Task: estimate the rev-vdW-DF2 result for the band of the antisymmetric Si-O stretch of O bonded to two Si (one mode per cell) at the reacting site before the step O-SiMe3* + AlMe3 → O-AlMe2* + SiMe4 (earlier: SiMe3(NMe2) binds at O-H and loses NMe2 as HNMe2) on hydroxylated (101) face of α-cristobalite SiO2 with 4.9 OH nm⁻² present as single silanols (1.6 nm² per periodic cell) (remark: such values missed their lab check in r2SCAN+rVV10).
Answer: harmonic wavenumber 1042 1/cm